Compound & Symmetry & System & Functional & Result & observed \\
\hline
tetragonal Zr2InGa & No. 123 & - & r2SCAN & density 7.519 g/cm³; mean distance to the nearest neighbour 2.958 Å; lattice constant a 3.084 Å; lattice constant c 8.522 Å; mean distance from the Zr site to its 12 nearest neighbours 3.063 Å & - \\
Mg3Hg5S6Se2 & P3m1 & - & r2SCAN & density 5.772 g/cm³; mean distance to the nearest neighbour 2.530 Å; lattice constant a 4.167 Å; lattice constant c 27.29 Å; mean distance from the Mg site to its 4 nearest neighbours 2.517 Å & - \\
monoclinic YIn5O9 & No. 8 & - & r2SCAN & density 7.136 g/cm³; mean distance to the nearest neighbour 2.139 Å; lattice constant a 13.68 Å; lattice constant b 3.344 Å; lattice constant c 8.395 Å; β of the conventional cell 102.0 ° & - \\
Li5BiF8 & C2/m & - & r2SCAN & density 4.167 g/cm³; mean distance to the nearest neighbour 1.969 Å; lattice constant a 10.31 Å; lattice constant b 5.949 Å; lattice constant c 6.185 Å; β of the conventional cell 123.7 ° & - \\
tetragonal Ca4O3S & No. 121 & at p = 12 GPa & r2SCAN & density 3.213 g/cm³; mean distance to the nearest neighbour 2.245 Å; mean distance from the Ca site to its 3 nearest neighbours 2.203 Å & - \\
Li3Sb & Pm-3n & - & PBEsol & density 3.382 g/cm³; mean distance to the nearest neighbour 2.673 Å; lattice constant a 5.192 Å; mean distance from the Sb site to its 12 nearest neighbours 2.903 Å & Li3Sb (phase not stated): density = 3.2 g/cm³ (290 K) \\
monoclinic Cd5S2SeTe2 & No. 12 & - & r2SCAN & density 6.629 g/cm³; mean distance to the nearest neighbour 2.748 Å; lattice constant a 13.57 Å; lattice constant b 4.065 Å; lattice constant c 10.06 Å; β of the conventional cell 119.8 ° & - \\
tetragonal BeAg2SnTe4 & No. 121 & - & r2SCAN & density 5.841 g/cm³; mean distance to the nearest neighbour 2.598 Å; lattice constant a 6.087 Å; lattice constant c 13.10 Å; mean distance from the Te site to its first shell of neighbours 2.486 Å & - \\